DFT results

crystal	space group	system	method	remark	result
monolayer ZrS₂ on monolayer H-MoTe₂ in antiparallel AbA BaC stacking	-	sites lettered from the bottom, anions in capitals, strained to a common lattice	r2SCAN+rVV10	not checked against measurements; rough, as the gap is nearly or fully closed	interlayer spacing between the facing atomic planes 3.323 Å; electrostatic potential step (vacuum above minus below) -260.5 mV; interlayer shear mode of rigid layers 13.8 cm-1; interlayer breathing mode of rigid layers 32.1 cm-1; electron transfer from the lower layer to the upper 8.00 ×10¹² cm⁻²
a 3-atom Al cluster on Ru(0001), with a full layer of H in fcc hollows	-	lowest form found, unreacted with the surface	DFT (PBEsol)	the same calculation in r2SCAN+rVV10 missed its lab check; rests on an intact structure that is metastable against reacting with the surface	binding energy per atom against isolated adatoms (positive if bound) 0.50 eV; energy per atom relative to the bulk metal 0.21 eV; binding energy per atom against free atoms (positive if bound) 3.60 eV
a-Si₂N₂O (NH₂: 1.7 nm⁻², OH: 3.4 nm⁻², NH: 3.4 nm⁻²)	-	reaction N-H* + GeCl4 → N-GeCl3* + HCl, 1.18 nm² cell, gas at 10 Pa	transition-state theory on rev-vdW-DF2//r2SCAN+rVV10	this method missed its lab check on sticking probabilities; its edge-sharing tetrahedra may be unusually reactive; one patch of a glass that a learned potential made; the slab has a lower form	log10 of the reverse rate constant in s⁻¹ (250 °C) 7.3; log10 of the reaction probability per collision (250 °C) -6.3
amorphous SiO₂ surface with an OH density of 4.1 nm⁻²	-	MoO2Br2 adsorbed on a full inhibitor layer of (dimethylamino)trimethylsilane (bound by SiMe3(NMe2) + H* → SiC3H9* + C2H7N; 2.8 per nm²), less one molecule per cell,, 1.45 nm² cell	rev-vdW-DF2//r2SCAN+rVV10	not checked against measurements; one patch of a glass that a learned potential made; the slab has a lower form	molecular adsorption energy (negative if bound) -0.47 eV
non-crystalline TiO₂	-	reaction Ti-O + HF → Ti-F + H-O of one molecule with one Ti-O bond, at one 1.88 Å bond picked for a low transition state, with the attacked Ti bonded to 6 O, and the leaving O to 3 Ti at angles of 94° and 131° to the bond	transition-state theory on r2SCAN+rVV10	not checked against measurements; a learned potential made the glass; may be several orders of magnitude too high; the search is unsure in glasses with a metal; the attacked bond doesn't fully break; a higher saddle may lie on the way; no tunnelling or back reaction	log10 of the rate constant in s⁻¹ (once the molecule is beside the bond, 25 °C) 8.7; log10 of the rate per bond in s⁻¹ (in equilibrium with the gas at 1 bar, 25 °C) 7.8
amorphous InGaZnO₄ (a-InGaZnO₄)	-	Ga atom (neighbours O at 1.84, 1.87 and 1.89 Å; H at 1.60 Å; nearest metal Zn at 2.72 Å; 1.6 Å from the defect) at interstitial H (charge -1; as H on metal; nearest metals Ga at 1.6 Å, Zn at 1.8 Å, Zn at 2.9 Å, Ga at 3.1 Å and Zn at 3.5 Å)	HSE06 on r2SCAN geometries	such values missed their lab check; a learned potential made the glass; usually not the lowest form at this charge; includes a lasting rearrangement of the glass	quadrupole coupling C_Q of ⁷¹Ga 13.6 MHz; field-gradient asymmetry η 0.67
the gas-phase reaction Li(OMe) → Li + OMe	-	-	a collision-limit estimate on ωB97M(2)//PBE0-D3(BJ)	not checked against measurements	log10 of an upper bound on the high-pressure rate constant in s⁻¹ (200 °C) -24.1; log10 of an upper bound on the high-pressure rate constant in s⁻¹ (300 °C) -17.1; log10 of an upper bound on the high-pressure rate constant in s⁻¹ (400 °C) -12.1
gaseous Si(CF3)F	-	name: fluoro(trifluoromethyl)silicon	r2SCAN-D4//ωB97X-D3(BJ)	this method's mean absolute error is over its lab check's limit	adiabatic electron affinity 1.60 eV
rock-salt ZrN	Fm3̄m, cubic	hydrogen on the nitrogen site	RPBE	not checked against measurements	isotropic principal value of the elastic dipole (positive if it expands the crystal) 0.1 eV
fluorinated β-Ga2O3(010), with 11.6 F per nm²	-	reaction Ga* + 3 F* + TMEDA(g) → Ga vacancy + GaF3(TMEDA)(g) (TMEDA = tetramethylethylenediamine) at a top Ga atom (originally bonded to 3 F and 2 O), 1.37 nm² cell	RPBE//r2SCAN+rVV10	not checked against measurements; the surface is metastable, as it has a lower form	overall reaction energy per atom removed 0.92 eV
CH₃CHCH₂(a) → CH₂CHCH₂(a) + H(a) on the Ir(211) surface with a preadsorbed oxygen density of 3.7 atoms/nm²	-	1.09 nm² cell	harmonic transition-state theory on RPBE//rev-vdW-DF2	the barrier may be too high, as the path starts above the reactants' lowest state	log10 of the forward rate constant in s⁻¹ (200 °C) 5.7; log10 of the forward rate constant in s⁻¹ (300 °C) 6.9; log10 of the forward rate constant in s⁻¹ (400 °C) 7.7; log10 of the backward rate constant in s⁻¹ (300 °C, per site at unit coverages) 8.2
WO₂Cl₂ + Zn → WO₂Cl + ZnCl reaction with all species adsorbed on W(110)	-	-	harmonic transition-state theory on RPBE//rev-vdW-DF2	a pose with a barely broken bond is lower; only an estimate, as no saddle converged	log10 of the forward rate constant in s⁻¹ (200 °C, per site at unit coverages) 11.5; log10 of the forward rate constant in s⁻¹ (300 °C, per site at unit coverages) 11.6; log10 of the forward rate constant in s⁻¹ (400 °C, per site at unit coverages) 11.8